| Compound | Functional | Remark | High-frequency dielectric constant ε<sub>∞</sub> | ε<sub>static</sub> |
|---|---|---|---|---|
| Ta<sub>0.87</sub>Zr<sub>0.13</sub>O<sub>2.43</sub> glass | r2SCAN+rVV10 | a learned potential made the glass | 4.26 | 19.8 |